Simulation summary

| compound | symmetry | system | theory | result |
|---|---|---|---|---|
| ScInAl2N4 | P2/m | -1% biaxial strain in the (001) plane | OFR2 | calculated bandgap 2.01 eV |
| Cl1 H2 Lu1 | No. 166 | - | r²SCAN+D3(BJ) | electron effective mass 0.71 mₑ |
| Hg1 Pb2 S2 Se1 | No. 164 | - | PET-OMAD-S (machine-learned potential) | heat of formation -0.37 eV per atom |
| Ra1 Se2 | No. 15 | with the lattice vectors of RaS$_{2}$ | HSE | calculated bandgap 1.65 eV |
| Cs2NaInH6 | Fm-3m | at 1.5 GPa | HSE | calculated minimum direct energy gap 2.778 eV |
| Rb2MgCdF6 | Fm-3m | - | GGA-PBEsol | Hill-averaged Poisson ratio 0.287; polycrystalline longitudinal sound velocity 4.886 km/s; isotropic aggregate V$_{S}$ 2.672 km/s; θ$_{D}$^el 359.1 K |
| ordered Sr$_{0.25}$Ba$_{0.75}$S | No. 65 | - | r²SCAN | cell volume per atom 31.8 Å^3/atom |
| Rb2LiIrBr6 | P-3m1 | +1.2% biaxial strain in the (11-20) plane | HSE | calculated bandgap 3.17 eV |
| As1 Cd1 Se1 Y1 | No. 160 | - | GGA-PBEsol | frequency of the lowest Γ-point optical mode (negative values denote imaginary frequencies) 24.92 cm-1; ⟨ε$_{∞}$⟩ 7.601; orientationally averaged refractive index in the long-wavelength limit 2.757 |
| Mn4 Ni1 Pt3 | No. 123 | - | AM05 | net magnetization 2.20 μ_B/atom |
| Al4 N3 P1 | No. 156 | - | r²SCAN | cell volume per atom 12.5 Å^3/atom |
| YScZr | I4mm | - | MS-PBEl | cell volume per atom 27.0 Å^3/atom |